DFT results

r2SCAN meta-GGA gives Sc₃MgGa₁₂ [P4/mmm] a ρλ product along the least favorable axis of 12.1 ×10⁻¹⁶ Ω m².